Computed values

Al-site Co at the [1-10] symmetric tilt Σ3 (111) grain boundary in CsCl-type RuAl, most stable site, one solute atom per 0.62 nm²; r2SCAN meta-GGA; distance from the Co solute to the nearest Ru atom 2.51 angstrom; distance from the Co solute to the nearest Al atom 3.04 angstrom; atoms-in-molecules (AIM) charge of the Co solute atom 0.31 e; Hirshfeld magnetic moment of the cobalt solute 2.09 μ_B; Co solute Voronoi volume 14.1 Å3